Computed values

When a Σ19(331) grain boundary in Co with F at interstitial site 1 is calculated with r2SCAN (our DFT code), the segregation energy normalised per defect is -2.36 eV and the interfacial energy of the grain boundary is -1.45 J/m^2.
We ran PET-MAD (a learned potential) on O* on strained Nb(110) (ε = +7.5%) and found that its O chemisorption energy at 1/4 ML is -6.14 eV, its incremental adsorption energy of O from 1/4 to 1/2 ML coverage is -5.89 eV, its differential O chemisorption energy (1/2 → 1 ML) is -5.24 eV and its ν(O–surface) at 1/4 ML coverage is 457 cm-1.
We ran LDA (SIESTA, unrelaxed, basis: double-ζ polarised, transmission mesh ang: 130) on a Σ11(332) grain boundary in Cu with C in hole 1 and found that its specific resistance is 0.3916 fΩ m².
We ran a tunnelling model on HSE06 + SOC on B_i in the a-Ti₀.₅₀Si₀.₅₀ layer of a contact to Si (site 1, coordination 2 Ti + 4 Si, wide sample #8) and found that its log10(ρc [Ω·cm²]) is -8.60.
We ran r2SCAN (our DFT code) on O* on strained Be(0001) (ε = -3%) and found that its O chemisorption energy at 1/4 ML is -3.71 eV, its incremental adsorption energy of O from 1/4 to 1/2 ML coverage is -3.19 eV, its differential O chemisorption energy (1/2 → 1 ML) is -0.42 eV and its ΔWF at 1/4 ML coverage is 0.18 eV.
We ran HSE06 + SOC on In for Si in plane 4 (site 2, with 4 Si as neighbours) at a contact of amorphous Ti0.50Si0.50 on Si, sample 3 and found that its E_seg (bulk → site) is -1.01 eV and its change in electron Schottky barrier height is 0.640 eV.
We ran PET-MAD (a learned potential) on O* on strained Pd(111) (ε = +2%) and found that its O chemisorption energy at 1/4 ML is -2.35 eV, its incremental adsorption energy of O from 1/4 to 1/2 ML coverage is -1.75 eV, its differential O chemisorption energy (1/2 → 1 ML) is -0.423 eV and its ν(O–surface) at 1/4 ML coverage is 442 cm-1.
We ran PET-MAD (a learned potential) on the monolayer Al/Pt(111) surface with adsorbed oxygen and found that its O chemisorption energy at 1/4 ML is -5.45 eV, its incremental adsorption energy of O from 1/4 to 1/2 ML coverage is -6.09 eV, its differential O chemisorption energy (1/2 → 1 ML) is -6.62 eV and its ν(O–surface) at 1/4 ML coverage is 466 cm-1.
When a Σ9(114) grain boundary in Mo with S in hole 1, in a 2-fold cell is calculated with DFT (r2SCAN), the segregation energy normalised per defect is -2.66 eV, the excess volume per unit grain boundary area is 0.538 Å and the specific resistance is 0.9584 fΩ m².
We ran LDA (CP2K, unrelaxed, minimal basis) on a Σ17(530) grain boundary in Cu, second form and found that its specific resistance is 0.2008 fΩ m².
We ran PET-MAD (a learned potential) on a Σ3(112) Mo grain boundary co-doped with S and O at interstitial positions 1 and 2, respectively (3-fold cell) and found that its segregation energy normalised per defect is -0.65 eV and its excess volume per unit grain boundary area is 0.555 Å.
We ran LDA (CP2K, on a learned potential's structure) on form 2 of the Σ13(320) CSL boundary in Mo and found that its specific resistance is 0.6312 fΩ m².